Pb5Hg2Se2Te5 (R3m)
functional: r²SCAN
volume: 31.7 Å³ per atom

Y2PdZn (P4/mmm)
functional: r2SCAN-L
volume: 22.0 Å³ per atom